Simulation summary

monoclinic hafnia, complex formed by a vacancy on the O sublattice and Ca incorporated on the Hf sublattice, charge +1, spin 1/2, on the O site with 3 Hf at a mean 2.08 Å, about C1 symmetry, nucleus: Ca with 6 O at 2.20 to 2.32 Å, part of the defect, 2.26 Å from the atom with the most spin | hybrid DFT (HSE06) (remark: this charge is never the stable one; the isotropic part lacks core polarization) | principal ⁴³Ca hyperfine value (smallest in size): 0.98 MHz | principal ⁴³Ca hyperfine value (middle in size): 2.91 MHz | principal ⁴³Ca hyperfine value (largest in size): 3.01 MHz
alpha-Al2O3 (R-3c), Ca on Al's site next to F on O's site, charge -1, spin 1/2, about C1 symmetry, nucleus: Ca with 5 O at 2.08 to 2.36 Å and 1 F at 2.09 Å, part of the defect, 3.23 Å from the atom with the most spin | hybrid DFT (HSE06) (remark: this charge is never the stable one; the isotropic part lacks core polarization) | principal ⁴³Ca hyperfine value (smallest in size): -41.6 MHz | principal ⁴³Ca hyperfine value (middle in size): -42.3 MHz | principal ⁴³Ca hyperfine value (largest in size): -53.3 MHz
monoclinic zirconium dioxide (No. 14), complex formed by Ta incorporated on the Zr sublattice and Ca incorporated on the Zr sublattice, charge -2, spin 1/2, about C1 symmetry, nucleus: Ca with 7 O at 2.22 to 2.43 Å, part of the defect, 3.31 Å from the atom with the most spin | hybrid DFT (HSE06) (remark: the isotropic part lacks core polarization) | principal ⁴³Ca hyperfine value (smallest in size): -0.25 MHz | principal ⁴³Ca hyperfine value (middle in size): -0.27 MHz | principal ⁴³Ca hyperfine value (largest in size): -0.66 MHz